PET-OMat-S (machine-learned potential) predicts that Hf3Zn2Ga (space group P-3m1) has a wavenumber of the lowest-lying optical phonon at the Brillouin zone centre (negative if imaginary) of 64.72 1/cm.